Simulation summary

| Formula | Symmetry | Theory | S-wave velocity of the polycrystalline material [km/s] | Θ<sub>D</sub> (elastic) [K] |
|---|---|---|---|---|
| Y4SiPTe2 | P2/m | PBEsol | 2.905 | 325.4 |
| intermetallic CoPt<sub>4</sub>Ni | P4/mmm | PBEsol | 2.444 | 341.1 |
| Ca5MgTeS5 | Cm | SevenNet-l3i5 (machine-learned potential) | 2.957 | 338.7 |
| nickel platinum germanide NiPt<sub>3</sub>Ge<sub>2</sub> | Pmc2<sub>1</sub> | PBEsol | 1.625 | 224.0 |
| Ti12Cu3Ni | I4/mmm | PET-OMat-S (machine-learned potential) | 2.999 | 399.3 |
| CuFeSb | P4/nmm | PBEsol | 2.409 | 323.2 |
| Zr4Ti2NbBi | Amm2 | PET-OMat-S (machine-learned potential) | 1.535 | 186.7 |
| hafnium zirconium aluminum nitride HfZr<sub>5</sub>Al<sub>2</sub>N<sub>2</sub> | Amm2 | r2SCAN | 3.788 | 482.4 |
| ZrScTi2Ni8Al4 | I4/mmm | PET-OMat-S (machine-learned potential) | 2.965 | 417.1 |
| intermetallic CaMg<sub>3</sub>La<sub>2</sub>Pt<sub>4</sub> | C222 | SevenNet-l3i5 (machine-learned potential) | 0.882 | 106.3 |
| CdZn<sub>5</sub>S<sub>5</sub>Se | P2 | PET-OMAD-S (machine-learned potential) | 2.537 | 308.6 |
| intermetallic Ni<sub>10</sub>Au<sub>2</sub>In<sub>3</sub>Co | Pmmm | PET-OMat-S (machine-learned potential) | 2.359 | 331.3 |
| lanthanum palladium platinum germanide La<sub>6</sub>Pd<sub>3</sub>PtGe<sub>4</sub> | C2 | PET-MAD-S 1.6 (machine-learned potential) | 1.745 | 198.1 |
| ScMnRuSi2 | I-4m2 | r2SCAN | 3.721 | 497.3 |
| intermetallic ReWCr<sub>10</sub> | P-1 | PET-OMat-S (machine-learned potential) | 3.443 | 494.5 |
| intermetallic Co<sub>3</sub>RuAg<sub>6</sub>Cu<sub>6</sub> | Pm | MACE-MPA-0 (machine-learned potential) | 2.136 | 293.6 |